When N replacing O near the interface of an amorphous Al2O3 layer on amorphous In3GaZn2O8 (distance to interface 1 = 2.4 Å, in a-In3GaZn2O8, nearest neighbors 2 × Ga, 1 × Zn) is calculated with HSE06 (remark: one site in one model; a metastable level; the glass itself may hold the carrier; includes a wider rearrangement of the stack; not converged with the cell's size; this method missed its lab check), the (+3/+2) charge transition level above the VBM of amorphous Al2O3 is 1.59 eV, the E_c − E(+3/+2), amorphous Al2O3 is 3.85 eV, the (+2/+1) charge transition level above the VBM of amorphous In3GaZn2O8 is 2.10 eV, the E_c − E(+2/+1), amorphous In3GaZn2O8 is 0.17 eV, the (+2/+1) charge transition level above the VBM of amorphous Al2O3 is 1.94 eV and the E_c − E(+2/+1), amorphous Al2O3 is 3.50 eV.

When V_O with added F near the a-Al2O3/a-SiO2 interface (at a depth of 0.5 Å in amorphous Al2O3 from interface 2) is calculated with HISS (remark: one site in one model; a metastable level in HSE06; the same calculation in HSE06 missed its lab check), the (+1/0) charge transition level above the VBM of amorphous Al2O3 is 6.10 eV and the (0/-1) charge transition level above the VBM of amorphous Al2O3 is 4.73 eV.

When interstitial H near the interface of Al2O3 on In-terminated InAs(001) (0.1 Å into the amorphous Al2O3 from interface 2, the lower cation-terminated (001) face of InAs against Al2O3, bonded to 1 O at charge +1, bonded to 1 O at charge -1) is calculated with HSE06 (remark: one site in one model; one charge is only metastable; includes a wider rearrangement of the stack; the H stays a proton, with its electrons on the stack's own atoms; a charge may be bound only by the small cell; an unsure charge correction; this method missed its lab check), the (0/-1) charge transition level above the VBM of amorphous Al2O3 is 2.59 eV and the E_c − E(0/-1), amorphous Al2O3 is 2.85 eV.